{"compound": "GePb₂STe₂", "space_group": "P3m1, no. 156", "method": "DFT (PBEsol)", "density [g/cm³]": 7.589, "mean distance to the nearest neighbour [Å]": 2.958, "lattice constant a [Å]": 4.283, "lattice constant c [Å]": 10.67, "mean distance from the Pb site to its first shell of neighbours [Å]": 3.091}
{"compound": "mawbyite (As₂Fe₂H₂O₁₀Pb)", "system": "ferromagnetic (110) planes stacked antiferromagnetically", "method": "DFT (PBE)", "net magnetic moment [μB/atom]": 0.00}
{"compound": "Ni₂Sn", "space_group": "P6₃/mmc, no. 194", "method": "DFT (PBEsol)", "density of states within about 0.2 eV of the Fermi level [states/eV per atom]": 0.607, "shear modulus (Hill average) [GPa]": 43.54, "Young's modulus (Hill average) [GPa]": 120.3, "elastic constant C11 [GPa]": 257.5, "elastic constant C12 [GPa]": 192.2, "elastic constant C13 [GPa]": 79.66}
{"compound": "Cl₈Li₆Mg", "space_group": "Fm3̄m, no. 225", "system": "-2.25% equibiaxial strain in (110)", "method": "HSEsol", "theoretical band gap [eV]": 7.62}
{"compound": "GaInO₆Sc₂", "space_group": "R3, no. 146", "system": "100% unlike-species pairs, R3 ordering", "method": "DFT (PBE)", "energy relative to the R3 order with 54% unlike pairs [meV/atom]": 5.434}
{"compound": "CoPt", "space_group": "P6₃/mmc, no. 194", "method": "DFT (PBEsol)", "density [g/cm³]": 16.13, "mean distance to the nearest neighbour [Å]": 2.614, "lattice constant a [Å]": 2.676, "lattice constant c [Å]": 8.434, "mean distance from the Pt site to its 12 nearest neighbours [Å]": 2.645, "observed": "CoPt (P4/mmm): density = 15.5 g/cm³ (equiatomic permanent-magnet alloy)"}
{"compound": "wurtzite CdS", "method": "DFT-LDA", "energy relative to the zinc blende structure [meV/atom]": -1.07}
{"compound": "BiCo₂CuO₄", "space_group": "C2/m, no. 12", "system": "at 5 gigapascals", "method": "DFT (PBEsol)", "volume [Å³/atom]": 10.9}
{"compound": "Mo3VS2Te6", "space_group": "Pmm2", "system": "-3% biaxial strain in the (010) plane", "method": "DFT-LDA", "energy relative to the unstrained cell [meV/atom]": 21.88, "mean in-plane stress, positive in tension [GPa]": -5.153}
{"compound": "Ge₃N₈Si₃", "space_group": "Cc, no. 9", "system": "+2% equibiaxial strain in (100)", "method": "DFT (PBE)", "mean electron effective mass [m_e]": 0.35}
{"compound": "MgNiO₂", "space_group": "C2/m, no. 12", "system": "(001) plane strained biaxially by +1.5%, remaining dimensions unchanged", "method": "DFT (PBE)", "remark": "doubtful", "net magnetic moment [μB/atom]": 0.17}
{"compound": "Na6LiAgS4", "space_group": "C2/m", "method": "PET-OMat-S (machine-learned potential)", "formation energy [eV/atom]": -0.99}
{"compound": "Al₃Cu₃MoW", "space_group": "Pmm2, no. 25", "system": "uniaxial strain ε = +1.6% along [100]", "method": "DFT-LDA", "density of states within about 0.2 eV of the Fermi level [states/eV per atom]": 0.516}
{"compound": "CSi₃", "space_group": "P3m1, no. 156", "system": "+0.5% equibiaxial strain in (0001)", "method": "r2SCAN meta-GGA", "density of states within about 0.2 eV of the Fermi level [states/eV per atom]": 0.142, "energy relative to the unstrained cell [meV/atom]": 0.464, "mean in-plane stress, positive in tension [GPa]": 1.086}
{"compound": "Ti2Ni2InP", "space_group": "R3m", "method": "r2SCAN meta-GGA", "formation energy [eV/atom]": -0.62}
{"compound": "GeLuNbO₈Si", "space_group": "I4̄m2, no. 119", "method": "DFT (PBE)", "mean electron effective mass [m_e]": 2.30}